Computed values

C12H10Hg in P2_1/c by r2SCAN+rVV10 → density-of-states mass of conduction electrons 1.4 m_0, effective density of states for electrons at room temperature 4.3e+19 cm⁻³, energy difference between the first and second conduction bands 0.07 eV, effective hole mass 2.3 m_0, density of states effective mass of holes 4.3 m_0, effective valence band density of states (300 K) 2.2e+20 cm⁻³
SrCrIrO6 in P312 by r2SCAN meta-GGA → modulus of the Cr atomic spin moment with SO coupling 1.55 μ_B, modulus of the Ir atomic spin moment with SO coupling 0.84 μ_B